Calculated properties

compound, symmetry, case, method, remark, result
AlN, -, "Be_Al defect, atoms exchanged with reservoirs of the pure elements", rev-vdW-DF2 with HSE06 band edges, not checked against measurements, formation energy with Fermi level in mid gap 1.45 eV; most stable charge with Fermi level in mid gap -1 e
cristobalite-like GeSe2, #122, "vanadium substitutional on germanium, atoms exchanged with reservoirs of the pure elements", rev-vdW-DF2 with HSE06 band edges, not checked against measurements, formation energy with Fermi level in mid gap -0.55 eV; most stable charge with Fermi level in mid gap 0.00 e
β-Si3N4, -, "Pt_Si defect, atoms exchanged with reservoirs of the pure elements", HSE06 hybrid DFT, a hybrid suits this metal reservoir poorly; not checked against measurements, formation energy with Fermi level in mid gap 8.11 eV; most stable charge with Fermi level in mid gap -1 e; formation energy with Fermi level at valence band top (charge +1) 8.09 eV; formation energy with Fermi level at valence band top (charge 0) 8.93 eV; formation energy with Fermi level at valence band top (charge -1) 10.99 eV; formation energy with Fermi level at valence band top (charge -2) 14.21 eV
C, Fd-3m, "interstitial P, with the pure elements as reservoirs", rev-vdW-DF2 with HSE06 band edges, a lower state may be missing; not checked against measurements, formation energy with Fermi level in mid gap 15.11 eV; most stable charge with Fermi level in mid gap 0.00 e